Calculated properties

Calculations on a sheet of MoSe2 (two layers, parallel, Se over Mo) with PBE+D3(BJ) (remark: doubtful) yield a CBM depth below vacuum of 3.96 eV. Calculations on an ultrathin sheet of BiSbSe2Te with LDA yield a CBM depth below vacuum of 4.83 eV. With LDA, we obtain for an ultrathin sheet of ordered In0.5Ga0.5Se (2L, θ = 180°, Se atop Se) (remark: doubtful) a CBM depth below vacuum of 5.03 eV. With r²SCAN+rVV10, we obtain for an ultrathin sheet of BiSbSe3 (parallel bilayer, Se-on-Sb stacking) (remark: doubtful) a CBM depth below vacuum of 4.87 eV.